Simulation summary

pristine Cu(100), reaction [C4H9S]* + MoCl5 → Cl* + [C4H9S]MoCl4 at a full inhibitor layer of butanethiol (bound by BuSH → C4H9S* + ½ H2; 5.9 per nm²), less one molecule per cell,, lateral cell area: 1.01 nm² by r2SCAN+rVV10 (remark: not checked against measurements; the reference layer relaxed to a lower form; the top may be a constrained point on the way into the layer) → ETS relative to the separated reactants -1.49 eV
bare (100) face of TiN, reaction Ru(tmm)(CO)3 → Ru(tmm)(CO)2* + CO* (Ru(tmm)(CO)3 = tricarbonyl(trimethylenemethane)ruthenium) at a full inhibitor layer of 1-octanethiol (bound by OctSH → C8H17S* + ½ H2; 5.6 per nm²), lateral cell area: 1.78 nm² by optB88-vdW//r2SCAN+rVV10 (remark: not checked against measurements; from a constrained structure, not a true saddle) → ETS relative to the separated reactants 6.40 eV, ETS − EIS, with the adsorbed state as initial state (IS) 6.82 eV, transition-state destabilization by the inhibitor (positive if raised), inhibited minus uninhibited surface at their respective best sites 6.97 eV
a-SiO2 slab with 4.1 surface OH per nm², reaction O-H* + HfCp(NMe2)3 → O-Hf(C5H5)(NMe2)2* + HNMe2 (HfCp(NMe2)3 = (cyclopentadienyl)tris(dimethylamido)hafnium) at a full inhibitor layer of CF3COOH (bound by CF3COOH + OH* → C2O2F3* + H2O; 3.4 per nm²), less one molecule per cell,, lateral cell area: 1.45 nm² by r2SCAN+rVV10 (remark: not checked against measurements; one patch of a glass that a learned potential made; the slab has a lower form) → ETS relative to the separated reactants -0.83 eV, transition-state destabilization by the inhibitor (positive if raised), inhibited minus uninhibited surface at their respective best sites 0.76 eV, ΔE_rxn (separated reactants → adsorbed products) -1.28 eV, reaction energy including product desorption, relative to the separated reactants -0.98 eV
pristine Ru(0001), reaction [C8H17S]* + HfCp(NMe2)3 → NMe2* + [C8H17S]Hf(C5H5)(NMe2)2 (HfCp(NMe2)3 = (cyclopentadienyl)tris(dimethylamido)hafnium) at a full inhibitor layer of 1-octanethiol (bound by OctSH → C8H17S* + ½ H2; 5.7 per nm²), lateral cell area: 1.57 nm² by rev-vdW-DF2//r2SCAN+rVV10 (remark: not checked against measurements; from a constrained structure, not a true saddle) → ETS relative to the separated reactants 9.98 eV, ETS − EIS, with the adsorbed state as initial state (IS) 10.42 eV